First-principles data

* isolated system of one neutral cobalt atom and one neutral arsenic atom, lowest electronic state found, relative to the separated-atom limit: scalar-relativistic CCSD(T) (remark: not checked against measurements) interaction energy ΔE$_{int}$ at 0.25 Å 9249.7 eV, interaction energy ΔE$_{int}$ at 0.8 Å 274.2 eV, interaction energy ΔE$_{int}$ at 0.9 Å 165.2 eV, interaction energy ΔE$_{int}$ at 1.1 Å 59.60 eV, interaction energy ΔE$_{int}$ at 1.2 Å 36.12 eV, interaction energy ΔE$_{int}$ at 1.3 Å 21.55 eV
* the gas-phase dissociative ionization e⁻ + CrOF2 → CrOF⁺ + F + 2 e⁻: PBE0-D3(BJ)//ωB97X-D3(BJ) (remark: not checked against measurements) thermochemical reaction threshold ΔE(0 K) 14.23 eV
* bulk solid phase of LiF [Fm-3m], etch reaction LiF(s) + PMe3(g) → LiF(PMe3)(g): HSE06-D3(BJ)//r²SCAN+rVV10 (remark: only r2SCAN+rVV10 has a lab check's verdict) total reaction energy per atom removed 2.36 eV
* the reaction RuOF2* → RuF2* + O* on Ru(0001): harmonic transition-state theory on r²SCAN+rVV10//rev-vdW-DF2 (remark: the same calculation in rev-vdW-DF2 missed its lab check on barriers; may be bound too weakly, as this method favours another spin; further bonds break past the saddle) log10 of the forward rate constant in s⁻¹ at 200 °C 9.4, log10 of the forward rate constant in s⁻¹ at 300 °C 10.1, log10 of the forward rate constant in s⁻¹ at 400 °C 10.5, log₁₀(k_−1/s⁻¹), reverse step, per site with θ = 1 for each reacting adsorbate, T = 300 °C 4.2, log10 of the reaction probability per gas-surface collision at 300 °C 0.0
* the reaction Ti(CH3NCH2)* → Ti* + CH3NCH2* on Si-terminated TiSi(210) (axes b < c < a): harmonic transition-state theory on rev-vdW-DF2 (remark: this method missed its lab check on barriers) log10 of the forward rate constant in s⁻¹ at 200 °C 0.2, log10 of the forward rate constant in s⁻¹ at 300 °C 2.4, log10 of the forward rate constant in s⁻¹ at 400 °C 4.0, log₁₀(k_−1/s⁻¹), reverse step, per site with θ = 1 for each reacting adsorbate, T = 300 °C 9.3
* wurtzite AlN alloyed with Ca and Ge at 8.33% and 8.33% of the cation sites, respectively, 0 GPa, Al$_{40}$Ca$_{4}$Ge$_{4}$N$_{48}$ quasirandom supercell, single configuration: GGA-PBEsol (remark: not checked against measurements) a-axis lattice parameter 3.165 Å, c-axis lattice constant 5.067 Å
* tetragonal (P42/nmc) HfO2 with Sr on 6.25% of the cation sites and compensating vacancies on 3.12% of the O sites, clamped to the polar phase's (111) plane at 0% biaxial strain, in its own lowest orientation, one quasi-random Hf30Sr2O62 cell: LDA (remark: not checked against measurements; the tetragonal cell is distorted, and is tetragonal only on average) direction-averaged optical permittivity 5.05
* β-Si3N4 [P63/m], Ge on N's site, on the N site with 3 Si neighbours at a mean 1.74 Å, net spin 0 μB at charge +3 and 1 μB at charge +2, in a metastable form at charge +2: DD-r²SCAN + one-dimensional multiphonon theory with HSE06 coupling (remark: it has rearranged away from the named sites; one charge is never the lowest (negative U); the repulsion is overstated; such values missed their lab check badly, and real capture can be far faster) direct MPE hole capture cross section at 300 K (initial charge +2) 2e-22 cm²
* an isolated pair of neutral P and W atoms, lowest electronic state found, spin-unrestricted: scalar-relativistic r²SCAN expectation value of S² at a separation of 1.2 Å 0.94, expectation value of S² at a separation of 1.3 Å 1.76, expectation value of S² at a separation of 1.4 Å 3.77, expectation value of S² at a separation of 1.5 Å 3.76, expectation value of S² at a separation of 1.6 Å 3.77, expectation value of S² at a separation of 1.8 Å 3.79
* interstitially incorporated Cu in amorphous Ta$_{50}$C$_{25}$N$_{25}$, initially placed in the largest voids and relaxed, averaged over sites: PBEsol on r²SCAN geometries (remark: the same calculation in r2SCAN missed its lab check; a learned potential made the glass; single hops understate the barrier to diffusion) activation energy of the lowest-barrier elementary jump 1.49 eV, E$_{sol}$ at the saddle point of the easiest hop, referenced to bulk Cu 1.93 eV
* gas-phase ligand-exchange reaction B(CH$_{3}$)$_{3}$ + Si$_{2}$H$_{6}$ → BH(CH$_{3}$)$_{2}$ + CH$_{3}$SiH$_{2}$SiH$_{3}$: ωB97X-D3(BJ) activation entropy ΔS‡ at 298 K and 1 bar for the singlet pathway from isolated reactants -180.6 J/(mol K), ΔE$_{ZPE}$ (singlet TS minus separated reactants) 18.7 kJ mol⁻¹
* isolated system of one neutral zinc atom and one neutral bromine atom, lowest electronic state found, relative to the separated-atom limit: scalar-relativistic CCSD(T) (remark: not checked against measurements) interaction energy ΔE$_{int}$ at 0.8 Å 306.0 eV, interaction energy ΔE$_{int}$ at 0.9 Å 179.1 eV, interaction energy ΔE$_{int}$ at 1 Å 109.3 eV, interaction energy ΔE$_{int}$ at 1.1 Å 68.75 eV, interaction energy ΔE$_{int}$ at 1.2 Å 43.82 eV, interaction energy ΔE$_{int}$ at 1.3 Å 27.85 eV
* appearance of I⁺ from gaseous CH$_{2}$ClI under electron impact (co-products: CH$_{2}$Cl + 2 e⁻): ωB97M-V//ωB97X-D3(BJ) thermochemical reaction threshold ΔE(0 K) 12.35 eV
* SiH$_{2}$(SiH$_{2}$)$_{5}$ + OH⁻ reaction in water (Si-Si cleavage at SiH$_{2}$-SiH$_{2}$, ring cluster model of a-Si), with 3 extra explicit water molecules and 1 M etchant, via an associative route: ωB97M-V/SMD//B3LYP-D4 (remark: this method missed its lab check) ΔE$_{elec}$ of the reactant complex vs. separated reactants -23.9 kJ mol⁻¹, electronic energy of TS1 (Si–O bond formation) relative to the isolated reactants -19.2 kJ mol⁻¹, ΔE$_{el}$ (separated reactants → INT1 adduct) -41.5 kJ mol⁻¹, relative electronic energy of TS2 (Si–Si scission, separated reactants = 0) -16.2 kJ mol⁻¹, INT2 electronic energy relative to infinitely separated reactants (bond broken, new substituent on the central atom) -42.0 kJ mol⁻¹, ΔE$_{el}$ of the H-transfer transition state TS3 vs. separated reactants -25.2 kJ mol⁻¹
* thermal ALD of RuSi on Ru/Si-terminated CsCl-type RuSi(110) from RuCl4, then Si2H6, doses: 10 Pa for 2 s then 100 Pa for 10 s, with 5 s purges: a mean-field microkinetic model on r²SCAN+rVV10//rev-vdW-DF2 (worse than guessing on published processes) (remark: this model missed its lab check; growth from the precursor alone may be false; some by-products' volatility is assumed; the precursor may be bound too weakly, as this method favours another spin; self-limited growth, off the film's composition; the cycles swing, perhaps falsely, and their mean is taken) net Ru loading per cycle at T = 100 °C 2.5 atoms/nm², net Si loading per cycle at T = 100 °C 3.7 atoms/nm²
* reaction of [TaO(OH)$_{3}$(H$_{2}$O)$_{2}$] with C$_{4}$H$_{7}$NO$_{4}$ in water to give [Ta(C$_{4}$H$_{5}$NO$_{4}$)(OH)$_{3}$] and 3 H$_{2}$O, ligand, in any protonation state: iminodiacetate: ωB97M-V/C-PCM//B3LYP-D4 with no outer waters (remark: not checked against measurements, and ωB97M-V/SMD's mean absolute error on binding constants is 8.1 log units) decadic logarithm of K$_{eq}$ at 25 °C 17.9